Simulation summary

WC predicts that Sn6Ge3Pb2Si (space group C2) (remark: doubtful: it includes the strain energy of another functional's geometry) has an energy of mixing from Sn2GeSi and Sn2GePb in the P-4m2 structure of 6.111 meV/atom.